Simulation summary

[LAK on r²SCAN geometries] amorphous mixed oxide of indium, gallium and zinc in the atomic proportions 1:3:2, O atom (bonded to 2 In, 1 Ga and 1 Zn at 1.88 to 2.22 Å), non-defective cell, melt-quench realization 8 (remark: such values missed their lab check; a learned potential made the glass; the sign means little, as η is near 1): quadrupole coupling C_Q of ¹⁷O = 2.82 MHz
[HSE06 on r²SCAN geometries] amorphous mixed oxide of indium, gallium and zinc in the atomic proportions 1:2:1, O atom (bonded to 3 Ga and 1 Zn; 3.05 Å from the defect) at an O vacancy (charge +2; the missing O was bonded to 1 In and 2 Ga; nearest metals In at 2.4 Å, Ga at 2.4 Å, Zn at 2.7 Å, Zn at 2.8 Å and Zn at 3.0 Å) (remark: such values missed their lab check; a learned potential made the glass): quadrupole coupling C_Q of ¹⁷O = 3.29 MHz
[r²SCAN with semicore states] amorphous mixed oxide of indium, gallium and zinc in the atomic proportions 1:4:1, O atom (bonded to 1 In and 2 Ga at 1.81 to 2.04 Å), non-defective cell, melt-quench realization 5 (remark: such values missed their lab check; a learned potential made the glass): quadrupole coupling C_Q of ¹⁷O = 4.33 MHz
[LAK on r²SCAN geometries] amorphous Ga-Zn oxide (Ga:Zn = 5:1), O atom (bonded to 3 Ga at 1.84 to 2.01 Å) (the higher in coupling of 2 such), defect-free, quenched sample 8 (remark: such values missed their lab check; a learned potential made the glass): quadrupole coupling C_Q of ¹⁷O = 4.38 MHz
[LAK on r²SCAN geometries] amorphous mixed oxide of indium, gallium and zinc in the atomic proportions 2:3:1, O atom (bonded to 1 In and 2 Ga at 1.84 to 2.15 Å) (the lower in coupling of 2 such), non-defective cell, melt-quench realization 7 (remark: such values missed their lab check; a learned potential made the glass): quadrupole coupling C_Q of ¹⁷O = 4.09 MHz
[r²SCAN with semicore states] amorphous In-Zn-O with In:Zn = 1:3, O atom (bonded to 2 In and 2 Zn at 1.91 to 2.22 Å), non-defective cell, melt-quench realization 7 (remark: such values missed their lab check; a learned potential made the glass): quadrupole coupling C_Q of ¹⁷O = 3.89 MHz
[HSE06 on r²SCAN geometries] amorphous In-Ga-O with In:Ga = 1:5, O atom (bonded to 1 In and 2 Ga; to 1 In and 3 Ga without the defect; 3.32 Å from the defect) at an O vacancy (charge +2; the missing O was bonded to 3 Ga; nearest metals Ga at 2.1 Å, Ga at 2.3 Å, Ga at 2.7 Å, Ga at 2.7 Å and Ga at 3.8 Å) (remark: such values missed their lab check; a learned potential made the glass): quadrupole coupling C_Q of ¹⁷O = 4.12 MHz
[LAK on r²SCAN geometries] amorphous In-Zn-O with In:Zn = 2:1, O atom (bonded to 3 In; 2.77 Å from the defect) at an O vacancy holding two H (charge 0; as two H on metals; the missing O was bonded to 3 In and 1 Zn; nearest metals In at 2.0 Å, In at 2.1 Å, In at 2.4 Å, Zn at 2.7 Å and In at 3.3 Å) (remark: such values missed their lab check; a learned potential made the glass): quadrupole coupling C_Q of ¹⁷O = 4.46 MHz
[HSE06 on r²SCAN geometries] amorphous In-Zn-O with In:Zn = 5:1, O atom (bonded to 4 In; 3.30 Å from the defect) at an O vacancy (charge +2; the missing O was bonded to 4 In; nearest metals In at 2.1 Å, In at 2.4 Å, In at 2.6 Å, In at 3.1 Å and In at 3.1 Å) (remark: such values missed their lab check; a learned potential made the glass): quadrupole coupling C_Q of ¹⁷O = -2.68 MHz
[r2SCAN meta-GGA] glassy In2O3, O atom (bonded to 4 In; 2.90 Å from the defect) at interstitial H (charge +1; as a hydroxyl; nearest metals In at 2.4 Å, In at 2.4 Å, In at 2.5 Å, In at 2.7 Å and In at 3.5 Å) (remark: such values missed their lab check; a learned potential made the glass; the structure isn't a minimum in HSE06): quadrupole coupling C_Q of ¹⁷O = -1.15 MHz, field-gradient asymmetry η = 0.87
[LAK on r²SCAN geometries] amorphous Ga-Zn-O with Ga:Zn = 1:5, O atom (bonded to 4 Zn; 3.14 Å from the defect) at an O vacancy (charge 0; the missing O was bonded to 1 Ga and 3 Zn; nearest metals Ga at 1.5 Å, Zn at 1.6 Å, Zn at 2.7 Å, Zn at 2.8 Å and Zn at 3.1 Å) (remark: such values missed their lab check; a learned potential made the glass): quadrupole coupling C_Q of ¹⁷O = -1.47 MHz
[HSE06 on r²SCAN geometries] amorphous In-Ga oxide (In:Ga = 1:2), O atom (bonded to 2 In and 2 Ga; 3.85 Å from the defect) at interstitial H (charge -1; as H on metal; nearest metals Ga at 1.7 Å, In at 1.9 Å, Ga at 3.1 Å, Ga at 3.2 Å and In at 3.2 Å) (remark: such values missed their lab check; a learned potential made the glass; usually not the lowest form at this charge; includes a lasting rearrangement of the glass): quadrupole coupling C_Q of ¹⁷O = -1.30 MHz
[r²SCAN with semicore states] amorphous Ga-Zn-O with Ga:Zn = 2:1, O atom (bonded to 2 Ga and 1 Zn at 1.81 to 1.93 Å), non-defective cell, melt-quench realization 5 (remark: such values missed their lab check; a learned potential made the glass): quadrupole coupling C_Q of ¹⁷O = 4.90 MHz
[LAK on r²SCAN geometries] amorphous mixed oxide of indium, gallium and zinc in the atomic proportions 1:3:6, O atom (bonded to 1 Ga and 2 Zn; 3.93 Å from the defect) at an O vacancy with one H 2.9 Å away (charge -1; as H on metal; the missing O was bonded to 1 Ga and 2 Zn; the metals nearest to the vacant site are Ga at 1.5 Å, Zn at 1.7 Å, Zn at 1.8 Å, Zn at 2.7 Å and Ga at 3.3 Å) (remark: such values missed their lab check; a learned potential made the glass; metals trap two of the electrons, and in HSE06 such forms are almost never as stable as charge +1): quadrupole coupling C_Q of ¹⁷O = 5.16 MHz
[HSE06 on r²SCAN geometries] amorphous In-Ga-O with In:Ga = 2:1, O atom (bonded to 1 In and 2 Ga; 2.60 Å from the defect) at interstitial H (charge +1; as a hydroxyl; nearest metals Ga at 2.2 Å, Ga at 2.5 Å, In at 2.7 Å, In at 2.8 Å and Ga at 2.8 Å) (remark: such values missed their lab check; a learned potential made the glass): quadrupole coupling C_Q of ¹⁷O = -4.41 MHz
[r2SCAN meta-GGA] amorphous In-Ga-Zn oxide (In:Ga:Zn = 3:1:1), O atom (bonded to 3 In and 1 Ga; 2.58 Å from the defect) at an O vacancy with one H 3.6 Å away (charge -1; as H on metal; the missing O was bonded to 3 In; the metals nearest to the vacant site are Ga at 1.7 Å, In at 1.7 Å, In at 2.3 Å, In at 3.1 Å and In at 3.1 Å) (remark: such values missed their lab check; a learned potential made the glass; it may ionize in a larger cell; metals trap two of the electrons, and in HSE06 such forms are almost never as stable as charge +1): quadrupole coupling C_Q of ¹⁷O = 3.80 MHz, field-gradient asymmetry η = 0.79